Simulation summary

Within revTPSS, B$_{2}$CoFe$_{3}$ (Cmmm, No. 65) is found to have a heat of formation of -0.34 eV/atom. AlIrO$_{3}$ (C2/m, No. 12) was studied in r²SCAN, where its volume equals 10.8 A^3/atom. Cu$_{2}$FeLu$_{3}$O$_{7}$ (P3m1, No. 156) was studied in r2SCAN+U, where its density ρ equals 7.69 g/cm^3 and its energy relative to competing phases equals 36 meV atom⁻¹. Within r²SCAN, Hf2GaSb3 (P-4m2) is found to have a density ρ of 9.91 g/cm^3, an energy relative to competing phases of -18 meV atom⁻¹, a cohesive energy per atom of 4.38 eV/atom and an electronic DOS g(E$_{F}$) of 0.34 per eV per atom. Within r2SCAN+D4, Bi$_{2}$O$_{6}$TiZn (P1, No. 1) is found to have a magnetic moment of 0.00 Bohr magnetons per atom. Gd$_{2}$Ge$_{2}$O$_{7}$ (P1, No. 1) was studied in r²SCAN (remark: not an altermagnet), where its transport spin polarization for the optimal current direction equals 0.00 %, its maximum altermagnetic spin splitting equals 0.00 eV and its avg. altermagnetic splitting ΔE$_{avg}$ equals 0.000 eV. Within r2SCAN+rVV10, S$_{7}$TiV$_{2}$ (Pmmn, No. 59) (remark: the magnetic order is undecided) is found to have a maximum local magnetic moment of 1.03 μ_B, a μ_0M_s of 0.13 T, a modulus of the electron spin polarization P(E$_{F}$) of 84 % and a magnetic energy difference ΔE = E$_{other}$ − E$_{FM}$ (lowest-energy other order) of 3 meV per magnetic atom. KBe2TaO5 (R3m) was studied in r²SCAN, where its volume equals 10.4 A^3/atom. SrSc2IrO6 (Pnma) was studied in r²SCAN, where its maximum local magnetic moment equals 0.48 μ_B, its μ_0M_s equals 0.00 T and its magnetic energy difference ΔE = E$_{other}$ − E$_{FM}$ (lowest-energy other order) equals -2 meV per magnetic atom. FeO$_{6}$Si$_{2}$Sr (P-1, No. 2) was studied in r2SCAN+U, where its density ρ equals 4.14 g/cm^3 and its energy relative to competing phases equals -2 meV atom⁻¹. Mn2Co3Al (P63/mmc) was studied in r²SCAN, where its volume equals 12.7 A^3/atom. Within r2SCAN+U+rVV10, CrF$_{7}$Mn (Cccm, No. 66) is found to have a magnetic moment of 0.67 Bohr magnetons per atom. Ni$_{4}$O$_{5}$Zn (C2/m, No. 12) was studied in r2SCAN+U, where its maximum local magnetic moment equals 1.67 μ_B, its μ_0M_s equals 0.00 T and its magnetic energy difference ΔE = E$_{other}$ − E$_{FM}$ (lowest-energy other order) equals -80.9 meV per magnetic atom. orthorhombic Y₃MnFe₂C₆ (#38) (double counting: fixed, bands: r2scan, kelvin: 600) was studied in r2SCAN+DMFT at 600 K with a fixed double counting, where its magnetic-ion share of the DMFT DOS at the gap edge where that share is smaller (0 if gapless or if a wide band sets the gap) equals 0.00 %. Within r²SCAN, Ga$_{3}$In$_{2}$N$_{5}$ (P3m1, No. 156) is found to have a volume of 13.0 A^3/atom. Within r2SCAN+rVV10, ClO$_{3}$TeY$_{3}$ (P4mm, No. 99) (remark: the magnetic order is undecided) is found to have a maximum local magnetic moment of 0.22 μ_B, a μ_0M_s of 0.00 T and a modulus of the electron spin polarization P(E$_{F}$) of 31 %. Within r2SCAN+U, GeNiO$_{5}$Ti (P-1, No. 2) is found to have a heat of formation of -2.21 eV/atom. Ag$_{3}$HfInO$_{5}$ (Cmc2$_{1}$, No. 36) was studied in r²SCAN, where its magnetic moment equals 0.00 Bohr magnetons per atom. Al$_{9}$Co$_{2}$ (P2$_{1}$/c, No. 14) was studied in r²SCAN, where its shear modulus equals 83 GPa and its modulus of elasticity equals 201 GPa. AcO$_{3}$Pd (Pnma, No. 62) was studied in r²SCAN, where its density ρ equals 9.35 g/cm^3, its energy relative to competing phases equals 24 meV atom⁻¹, its cohesive energy per atom equals 5.38 eV/atom and its electronic DOS g(E$_{F}$) equals 0.35 per eV per atom. Within the RPA on formation and cohesion (on r2SCAN's orbitals), Rh$_{2}$Sb$_{3}$Y$_{3}$ (R-3m, No. 166) is found to have a RPA energy of formation ΔE$_{f}$ of -1.13 eV/atom and a RPA atomization energy per atom of 5.17 eV/atom. Al$_{2}$B$_{2}$BaO$_{7}$ (R32, No. 155) was studied in the RPA on formation and cohesion (on r2SCAN's orbitals), where its RPA energy of formation ΔE$_{f}$ equals -3.11 eV/atom and its RPA atomization energy per atom equals 6.16 eV/atom. Within r²SCAN, the (210) face of AuRb (Fm-3m, No. 225) is found to have a γ$_{surf}$ of 0.19 J m-2. Within r²SCAN, the (31-2) face of Cr$_{5}$S$_{8}$ (C2/m, No. 12) is found to have a γ$_{surf}$ of 0.70 J m-2.